PBEsol gives the (010) surface plane of VGaO3 (vanadium gallium oxide) (space group Cmcm) (t_film = 18.1 Å) (remark: not the ground state) a net magnetic moment of 0.4 μB/atom.
r2SCAN gives a neutral Cu vacancy (site 1 of 2) in Cu3VSe2Te2 (space group Cmm2) (32-atom cell, from the pure elements) a formation energy of 0.9 eV.